First-principles data

cesium yttrium neptunium selenide (Cs$_2$YNpSe$_4$) (P2/m, No. 10)
functional: r²SCAN+rVV10
avg. Bader vol. (Cs): 37.4 Å3
avg. Bader vol. (Y): 15.7 Å3
avg. Bader vol. (Np): 22.4 Å3
avg. Bader vol. (Se): 37.8 Å3

CsFe(HPO$_4$)F$_2$ (C222$_1$, No. 20)
functional: r²SCAN+U
avg. Bader vol. (Cs): 36.8 Å3
avg. Bader vol. (Fe): 7.4 Å3
avg. Bader vol. (H): 1.3 Å3
avg. Bader vol. (P): 2.8 Å3
avg. Bader vol. (O): 15.8 Å3
avg. Bader vol. (F): 15.6 Å3

potassium thallium bromide (KTl$_3$Br$_6$) (P2$_1$/c, No. 14)
functional: r²SCAN+rVV10
avg. Bader vol. (K): 21.3 Å3
avg. Bader vol. (Tl): 27.7 Å3
avg. Bader vol. (Br): 38.6 Å3

HfRhCuIn intermetallic (F$\bar{4}$3m, No. 216)
functional: r2SCAN
avg. Bader vol. (Hf): 13.6 Å3
avg. Bader vol. (Rh): 20.6 Å3
avg. Bader vol. (Cu): 14.7 Å3
avg. Bader vol. (In): 17.1 Å3

Mn$_3$Fe$_2$ intermetallic (R$\bar{3}$m, No. 166)
functional: r2SCAN
avg. Bader vol. (Mn): 13.3 Å3
avg. Bader vol. (Fe): 13.8 Å3

C$_{18}$H$_{26}$N$_6$O$_{10}$ (P$\bar{1}$, No. 2)
functional: r²SCAN+rVV10
avg. Bader vol. (C): 7.7 Å3
avg. Bader vol. (H): 4.5 Å3
avg. Bader vol. (O): 16.8 Å3
avg. Bader vol. (N): 11.3 Å3

SrMnPoO6 (P312)
functional: r2SCAN
avg. Bader vol. (Sr): 17.8 Å3
avg. Bader vol. (Mn): 6.7 Å3
avg. Bader vol. (Po): 12.1 Å3
avg. Bader vol. (O): 15.2 Å3

La2Co2Al (Cmmm)
functional: r2SCAN
avg. Bader vol. (La): 23.4 Å3
avg. Bader vol. (Co): 19.2 Å3
avg. Bader vol. (Al): 27.2 Å3